Simulation summary

Au(O2)F [C2221] | r2SCAN+rVV10 | formation energy -0.36 eV per atom
SrCo3(PO4)3 [Imma] | r2SCAN+U | formation energy -2.32 eV per atom
BaMg4Zn2 [Cmmm] | DFT (r2SCAN) | formation energy -0.12 eV per atom
Hf2MnZn [P4/mmm] | DFT (r2SCAN) | formation energy -0.16 eV per atom
V4CrAl3 [Pmmn] | DFT (r2SCAN) | formation energy -0.17 eV per atom
Rb3MnO3 [P21/c] | r2SCAN+U | formation energy -1.66 eV per atom
Ga2AlSb3 [I-4m2] | r2SCAN+rVV10 | formation energy -0.21 eV per atom
Na3ScSi2O7 [Pnma] | DFT (r2SCAN) | formation energy -2.88 eV per atom
Ti11Co4In9 [Cmmm] | DFT (r2SCAN) | formation energy -0.28 eV per atom
MgIBr [P21/m] | r2SCAN+rVV10 | formation energy -1.45 eV per atom
YMgHg2 [Fm-3m] | DFT (r2SCAN) | formation energy -0.52 eV per atom
Na3Tl3AgCl8 [C2/m] | r2SCAN+rVV10 | formation energy -1.41 eV per atom